Calculated properties

Within r2SCAN, orthorhombic CoNi$_2$B (#62) is found to have a magnetic moment of 0.5 Bohr magnetons per atom.

Within r2SCAN, a (0001) slab of rhombohedral InGeTe$_3$ (#148) is found to have an ionisation energy of 5.6 eV.

orthorhombic Sr$_3$ZnGa (#63) was studied in r2SCAN+rVV10, where its computed energy gap equals 0.0 eV.

trigonal ZnZrCl$_6$ (#163) was studied in r2SCAN+rVV10, where its computed energy gap equals 3.7 eV.